Simulation summary

Q: What does r2SCAN give for orthorhombic potassium trifluorostannate(II) [Pnma]?
A: The density is 3.82 g/cm³, the energy above competing phases is 19 meV/atom and the cohesive energy is 4.04 eV/atom.

Task: estimate the HSE06 result for monoclinic Ca<sub>2</sub>WO<sub>5</sub> [P2<sub>1</sub>/c].
Answer: net moment 0.00 μB per atom

Q: What does HSE06, of the electrons alone, at long wavelengths give for monoclinic RbHgGeF<sub>6</sub> [C2/m]?
A: The birefringence is 0.183 and the refractive index is 1.500.

Task: estimate the r2SCAN+rVV10 result for Zn12As2S15 [Cm].
Answer: volume 20.4 Å³ per atom